DFT results

RPBE//r²SCAN+rVV10 predicts that the reaction H(surface) + 1/2 Br2(g) → Br(surface) + 1/2 H2(g) on Br-for-H exchanged 4H-SiC(0001) (1.0 per nm²) starting from one H on every top Si (surface area of 0.98 nm² per cell) (remark: r2SCAN+rVV10 missed its lab check on metals; on the hexagonally stacked one of this polytype's two terraces) has a cumulative average reaction energy up to this coverage, starting from zero of -1.04 eV.

r²SCAN+rVV10 gives the reaction 1/2 Cl2(g) → Cl(surface) on Cl-covered Rh(111) at a coverage of 8.0 Cl atoms/nm², starting from the clean surface (surface area of 0.75 nm² per cell) (remark: this method missed its lab check; r2SCAN+rVV10's magnetism here may be an artefact) a cumulative average reaction energy up to this coverage, starting from zero of -2.03 eV and a ΔE_r averaged over the coverage interval starting at 5.4 nm⁻² and ending at this coverage of -1.30 eV.

rev-vdW-DF2//r²SCAN+rVV10 predicts that the reaction NH2(surface) + 1/2 Br2(g) → Br(surface) + 1/2 N2(g) + H2(g) on AlN(10-10) with one NH2 on each top Al and one H on each top N, after 6.5 NH2 per nm² are replaced by Br (surface area of 0.93 nm² per cell) (remark: not checked against measurements) has a cumulative average reaction energy up to this coverage, starting from zero of -0.17 eV.

RPBE//r²SCAN+rVV10 predicts that the reaction 1/2 H2(g) → H(surface) on initially bare GaN(10-10), after adsorbing 4.1 H per nm² (0.99 nm² cell) (remark: not checked against measurements) has a cumulative average reaction energy up to this coverage, starting from zero of -0.83 eV and a ΔE_r averaged over the coverage interval starting at 2.0 nm⁻² and ending at this coverage of -0.89 eV.

r²SCAN+rVV10 predicts that the reaction 1/2 H2(g) → H(surface) on initially bare bixbyite In2O3(111), after adsorbing 6.8 H per nm² (1.78 nm² cell) (remark: not checked against measurements; a rebuilt layer, which a real surface needn't reach; electrons probably enter the slab's conduction band, so it's sensitive to the cell and method) has a cumulative average reaction energy up to this coverage, starting from zero of -0.34 eV and a ΔE_r averaged over the coverage interval starting at 4.5 nm⁻² and ending at this coverage of -0.24 eV.

rev-vdW-DF2//r²SCAN+rVV10 predicts that the reaction HI(g) → I(surface) + 1/2 H2(g) on I-covered Si(100) at 13.5 I atoms/nm², starting from the clean p(2×2) buckled-dimer surface (surface area of 1.18 nm² per cell) (remark: r2SCAN+rVV10 missed its lab check on metals; a rebuilt layer, which a real surface needn't reach) has a cumulative average reaction energy up to this coverage, starting from zero of -0.96 eV.

(RPA+rSE)@PBEsol//r²SCAN+rVV10 gives the reaction HCl(g) → HCl(surface, split or whole) on initially bare Cu2O(111), after adsorbing 2.4 HCl per nm² (1.24 nm² cell) (remark: not checked against measurements; a rebuilt layer, which a real surface needn't reach) a cumulative average reaction energy up to this coverage, starting from zero of -2.19 eV.

rev-vdW-DF2//r²SCAN+rVV10 predicts that the reaction N(surface) + 3 HF(g) → 3 F(surface) + NH3(g) on originally bare cubic-phase TaN(100) in which 5.2 N per nm² were replaced by 3 F apiece (surface area of 0.77 nm² per cell) (remark: not checked against measurements; a rebuilt layer, which a real surface needn't reach; r2SCAN+rVV10's magnetism here may be an artefact; the slab may be too thin; the starting surface has a lower form) has a cumulative average reaction energy up to this coverage, starting from zero of -3.34 eV and a ΔE_r averaged over the coverage interval starting at 2.6 nm⁻² and ending at this coverage of -2.66 eV.

RPBE//r²SCAN+rVV10 gives the reaction H(g) → H(surface) on H-covered Co(0001) at a coverage of 9.5 H atoms/nm², starting from the clean surface (surface area of 0.63 nm² per cell) (remark: r2SCAN+rVV10 missed its lab check) a cumulative average reaction energy up to this coverage, starting from zero of -2.69 eV.

rev-vdW-DF2//r²SCAN+rVV10 predicts that the reaction OH(surface) + 1/2 Cl2(g) → Cl(surface) + 1/2 O2(g) + 1/2 H2(g) on tetragonal SrTiO3(001), SrO-ended, hydroxylated and restructured, bearing OH bridged between two Sr as well as lattice OH, with 1.7 OH nm⁻² replaced by Cl (surface area of 1.21 nm² per cell) (remark: not checked against measurements) has a cumulative average reaction energy up to this coverage, starting from zero of 0.58 eV.

r²SCAN+rVV10 gives the reaction H(g) → H(surface) on H-covered Au(100) at a coverage of 11.9 H atoms/nm², starting from the clean surface (surface area of 1.34 nm² per cell) (remark: this method missed its lab check) a cumulative average reaction energy up to this coverage, starting from zero of -2.28 eV.

RPBE//r²SCAN+rVV10 gives the reaction HI(g) → I(surface) + 1/2 H2(g) on bare ZrN(100) following iodine adsorption, 1.2 × 10¹⁴ cm⁻² I added (surface area of 0.84 nm² per cell) (remark: not checked against measurements) a cumulative average reaction energy up to this coverage, starting from zero of -2.12 eV.

rev-vdW-DF2//r²SCAN+rVV10 gives the reaction N(surface) + 3 HF(g) → 3 F(surface) + NH3(g) on β-Si3N4(0001) with 6.0 F and 6.0 NH per nm², after replacing 2.0 N per nm² by 3 F each (1.50 nm² cell) (remark: not checked against measurements; a rebuilt layer, which a real surface needn't reach) a ΔE_r averaged over the coverage interval starting at 1.3 nm⁻² and ending at this coverage of -2.30 eV.

r²SCAN+rVV10 predicts that the reaction O(g) → O(surface) on O-covered Ag(111) at a coverage of 10.4 O atoms/nm², starting from the clean surface (surface area of 0.86 nm² per cell) (remark: this method missed its lab check; a rebuilt layer, which a real surface needn't reach) has a cumulative average reaction energy up to this coverage, starting from zero of -3.39 eV.

rev-vdW-DF2//r²SCAN+rVV10 gives the reaction O(surface) + 2 HCl(g) → 2 Cl(surface) + H2O(g) on Cl-substituted α-Al2O3(1-102) (initially bare, 4.1 O replaced per nm², 2 Cl per replaced O) (surface area of 1.22 nm² per cell) (remark: not checked against measurements; a rebuilt layer, which a real surface needn't reach) a cumulative average reaction energy up to this coverage, starting from zero of -1.08 eV and a ΔE_r averaged over the coverage interval starting at 1.6 nm⁻² and ending at this coverage of -1.01 eV.

rev-vdW-DF2//r²SCAN+rVV10 predicts that the reaction H2O(g) → O(surface) + H2(g) on Si0.5Ge0.5(100)-(2×1) precovered with 1 ML H (one per dimer atom), after adsorptive uptake of 6.5 O/nm² (surface area of 1.23 nm² per cell) (remark: r2SCAN+rVV10 missed its lab check on metals; a rebuilt layer, which a real surface needn't reach; one random arrangement of the alloy) has a cumulative average reaction energy up to this coverage, starting from zero of -1.36 eV.